{"formula": "CsSrI3", "sg": "Pnma", "xc": "diffusion Monte Carlo on cohesion (with LDA's fixed nodes, against r2SCAN)", "DMC correction to the cohesive energy [eV/atom]": 0.09}
{"formula": "ordered MnHg0.5Cd0.5", "sg": "No. 225", "xc": "r2SCAN meta-GGA", "crystal density [g/cm3]": 9.76, "E_compound − E_competing phases [meV per atom]": 55, "atomisation energy per atom [eV/atom]": 1.94, "total DOS at the Fermi energy [per eV per atom]": 0.43}
{"formula": "Mg3Sb2As4", "sg": "Cm", "xc": "PET-MAD, harmonic, on a structure that the potential relaxed and DFT didn't", "wavenumber of the lowest-lying q = 0 optical phonon computed with an ML potential (negative for an unstable mode) [1/cm]": 8, "ω_max(Γ) (MLIP, no LO-TO splitting) [1/cm]": 312, "minimum phonon frequency over cell-doubling q-points with a machine-learned interatomic potential (negative values denote imaginary frequencies) [1/cm]": 3, "most negative phonon frequency (MLIP, 0 if no imaginary modes) [1/cm]": 0, "highest phonon wavenumber calculated with a machine-learning force field [1/cm]": 363, "mean phonon frequency ⟨ω⟩ (MLIP) [1/cm]": 161}
{"formula": "ScWGe2", "sg": "No. 55", "xc": "r2SCAN meta-GGA", "net magnetization [μB/atom]": 0.00}
{"formula": "Zn3VO5", "sg": "No. 63", "xc": "r2SCAN+U", "volume per atom [Å³ per atom]": 11.4}
{"formula": "W3Sn2", "sg": "No. 51", "xc": "r2SCAN meta-GGA", "E_form [eV/atom]": 0.09}
{"formula": "Li23PdTe12", "sg": "Pmm2", "xc": "r2SCAN meta-GGA", "volume per atom [Å³ per atom]": 22.8}
{"formula": "ScTh3P2O3N", "sg": "No. 156", "xc": "r2SCAN, from the elastic constants", "polycrystalline P-wave velocity VP [km s⁻¹]": 5.48, "vt (polycrystal) [km s⁻¹]": 3.10, "elastic Debye temperature [K]": 391}